DFT results

K₂PtBr₆ [I4/m, No. 87] / r2SCAN / calculated density 4.49 g/cm3 / formation energy with respect to competing phases -90 meV per atom / crystal binding energy relative to isolated atoms 2.87 eV per atom [lab value: K2PtBr6 (Fm-3m): density = 4.66 g/cm³]
BaPt₂Bi₂ [P4/nmm, No. 129] / r²SCAN+rVV10 / calculated density 12.05 g/cm3 / formation energy with respect to competing phases 19 meV per atom / crystal binding energy relative to isolated atoms 4.58 eV per atom / D(EF) 0.55 per eV per atom